{"formula": "Ca3Ag2Zn2P4", "sg": "P-3m1", "xc": "HSE", "average volume per atom [Å3/atom]": 20.5}
{"formula": "Pt4P3N5", "sg": "R3", "xc": "MACE-MPA-0 (machine-learned potential)", "average volume per atom [Å3/atom]": 12.6}
{"formula": "Hf2Zr2S3Se5", "sg": "P3m1", "case": "(0001)-plane biaxial strain: +3%", "xc": "r²SCAN+D3(BJ)", "average volume per atom [Å3/atom]": 25.4}
{"formula": "Zn5Se3STe", "sg": "Cm", "xc": "Stillinger-Weber (force field)", "average volume per atom [Å3/atom]": 23.4}
{"formula": "Y2PdAg", "sg": "P4/mmm", "xc": "GGA-PBEsol", "average volume per atom [Å3/atom]": 21.9}
{"formula": "SnGe6Si", "sg": "P3m1", "case": "at 1.5 GPa", "xc": "GFN1-xTB (tight binding)", "average volume per atom [Å3/atom]": 24.4}
{"formula": "ordered In0.25Al0.75N", "sg": "P3m1", "case": "(0001)-plane biaxial strain: +1.6%", "xc": "r²SCAN", "average volume per atom [Å3/atom]": 11.9}
{"formula": "cubic perovskite BaMoO3", "sg": "Pm-3m", "case": "+2.4% biaxial strain in the (001) plane", "xc": "r²SCAN", "average volume per atom [Å3/atom]": 13.6}